DFT results

Compound & Symmetry & System & Method & Remark & Result \\
\hline
CuPdSr3 & P21/m & (010) surface plane, slab thickness = 8.3 Å & DFT-PBEsol & - & N(E) within ~0.2 eV of E_F 0.657 states/eV per atom \\
La5As4S & I4/mmm & (110) surface, 6.1 Å film & r2SCAN+D4 & - & N(E) within ~0.2 eV of E_F 0.316 states/eV per atom \\
HfRhNiZn & I-4m2 & (100) surface, 4.0 Å film & r2SCAN+rVV10 & - & N(E) within ~0.2 eV of E_F 0.649 states/eV per atom \\
SnVTi2 & - & (110)-oriented slab, thickness ≈ 12 Å, indices referred to the ordered cell & DFT-HSE06 & doubtful: a missing or small moment may come from starting with too little spin, or none & N(E) within ~0.2 eV of E_F 0.699 states/eV per atom \\
Sn12CuAu6 & R-3 & (11-20) surface plane, slab thickness = 12.1 Å & DFT-PBEsol & - & N(E) within ~0.2 eV of E_F 0.466 states/eV per atom \\
AlZr4 & I4/m & (001) surface plane, slab thickness = 6.4 Å & DFT-HSE06 & - & N(E) within ~0.2 eV of E_F 0.797 states/eV per atom \\
RhTi7 & Immm & (100) surface plane, slab thickness = 7.7 Å & DFT-r2SCAN & - & N(E) within ~0.2 eV of E_F 1.286 states/eV per atom \\
Ta4Rh5 & I4/mmm & - & DFT-HSE06 & - & N(E) within ~0.2 eV of E_F 0.641 states/eV per atom \\
Al2CuNi & Fm-3m & (110) surface plane, slab thickness = 8.2 Å & HISS & doubtful & N(E) within ~0.2 eV of E_F 0.262 states/eV per atom \\
AlIn2NiIr2Ti3 & Amm2 & - & BLYP & - & N(E) within ~0.2 eV of E_F 0.401 states/eV per atom \\
SnNiNb & F-43m & (110) surface plane, slab thickness = 8.4 Å & r2SCAN+rVV10 & doubtful & N(E) within ~0.2 eV of E_F 0.449 states/eV per atom \\
In3Pt2 & - & (0001)-oriented slab, t ≈ 11 Å, outermost In atoms replaced with Zn & DFT-r2SCAN & - & N(E) within ~0.2 eV of E_F 0.390 states/eV per atom \\
CuBaGe3 & - & (100)-oriented slab, ~9 Å thick, indexed on the ordered crystal's axes, outermost Cu replaced by Pt & optPBE-vdW & doubtful & N(E) within ~0.2 eV of E_F 0.361 states/eV per atom \\
Mo3Nb2Ti & Cmm2 & (010) surface plane, slab thickness = 4.5 Å & DFT-r2SCAN & - & N(E) within ~0.2 eV of E_F 1.176 states/eV per atom \\
Cu2Al & P-3m1 & (11-20) surface, 8.2 Å film & DFT (LDA) & doubtful & N(E) within ~0.2 eV of E_F 0.387 states/eV per atom \\
Al2CuIrRu2 & P4/mmm & - & DFT-r2SCAN & - & N(E) within ~0.2 eV of E_F 0.946 states/eV per atom \\
La2Rh2Au & P4/mbm & (100) surface, 7.4 Å film & DFT-HSE06 & - & N(E) within ~0.2 eV of E_F 0.521 states/eV per atom \\
Zr5CN4 & Immm & (010) surface plane, slab thickness = 4.6 Å & DFT-PBEsol & doubtful & N(E) within ~0.2 eV of E_F 0.497 states/eV per atom \\
MgZr2Rh & P4mm & (110) surface, 9.1 Å film & DFT (LDA) & - & N(E) within ~0.2 eV of E_F 0.880 states/eV per atom \\
W4Nb & C2/m & (110) surface plane, slab thickness = 12.7 Å & DFT-r2SCAN & - & N(E) within ~0.2 eV of E_F 0.607 states/eV per atom \\
GaGe2Bi & I-42d & (110) surface plane, slab thickness = 10.6 Å & WC & - & N(E) within ~0.2 eV of E_F 0.213 states/eV per atom \\
Pt5Fe & P4/mmm & (110) surface plane, slab thickness = 5.8 Å & DFT-r2SCAN & - & N(E) within ~0.2 eV of E_F 1.146 states/eV per atom; degree of spin polarisation around E_F -10.02 %; maximum site-projected spin moment 3.559 μ_B \\
Al2GaCuIr2Ti3 & Amm2 & (010) surface plane, slab thickness = 18.6 Å & DFT-HSE06 & - & N(E) within ~0.2 eV of E_F 0.373 states/eV per atom \\
La2Rh2Pd & P4/mbm & - & HISS & - & N(E) within ~0.2 eV of E_F 0.296 states/eV per atom \\